According to DFT-r2SCAN, H trapped at a vacancy of Co in CoSi (P213) (H next to 2 Co and 1 Si) has a vibrational energy ħω of H in the fixed host (lowest of three modes) of 83 meV, a vibrational energy ħω of H in the fixed host (middle of three modes) of 126 meV and a vibrational energy ħω of H in the fixed host (highest of three modes) of 167 meV.